{"formula": "orthorhombic tin monosulfide", "sg": "Pnma", "case": "under 1.5 GPa", "observed": "SnS (orthorhombic, Pnma) at ambient pressure: smallest direct gap 1.3 eV (approximate)", "xc": "r2SCAN", "calculated minimum direct band gap [eV]": 1.255}